[r2SCAN+rVV10] CmBr4 in P-1: total moment μ_tot = 0.00 μB per formula unit
[r2SCAN meta-GGA] tetragonal ThCmO4 in I41/amd, No. 141: total moment μ_tot = 0.00 μB per formula unit